Computed values

| Crystal | Space group | Case | Theory | Work function [eV] |
|---|---|---|---|---|
| ScAgGa | P63/mmc | (11-20) surface, 8.9 Å film | DFT-HSE06 | 4.08 |
| Hf3MoRu2 | P4/mmm | (110)-oriented surface, 9.1 Å slab | DFT-PBEsol | 4.42 |